SrAgPb (space group P63/mmc) / r2SCAN meta-GGA / elastic shear modulus 21 GPa / elastic modulus (E) 52 GPa
CsMnO4 (space group R3m), spin-unpolarized / r2SCAN meta-GGA / theoretical density 3.26 g/cm³ / cohesive energy (E_coh) 4.12 eV per atom; vs measured: CsMnO4 (orthorhombic, Pnma): density 3.597 g/cm³
Mn4FeCoGe4 (space group Pmm2) / r2SCAN meta-GGA / largest local moment 3.54 μB / saturation magnetization 1.29 T / Fermi-level spin polarization magnitude 8 % / min(E_non-FM) − E_FM 9.2 meV per magnetic atom
TlBiO3 (space group R-3) / r2SCAN meta-GGA / magnetization M 0.00 μB/atom
Sr2AsF (space group Cmcm) / r2SCAN meta-GGA / magnetization M 0.00 μB/atom
B9O (space group Cmcm) / HSE06 hybrid DFT / calculated lowest direct bandgap 3.35 eV
La3Au3Sb4 (space group I-43d) / GGA-PBE / magnetization M 0.00 μB/atom
Cu(OH)F (space group Pc) / r2SCAN+rVV10 / enthalpy of formation -1.31 eV per atom
Ca3TaSb5 (space group P63/mcm) / r2SCAN meta-GGA / enthalpy of formation -0.68 eV per atom
K2Li2TiS4 (space group Ibam) / HSEsol / enthalpy of formation -1.51 eV per atom
CaPdH2 (space group P4/mmm) / GGA-PBE / magnetization M 0.00 μB/atom
Pd2AuAl (space group P4/mmm) / r2SCAN meta-GGA / V/N 15.1 Å³ per atom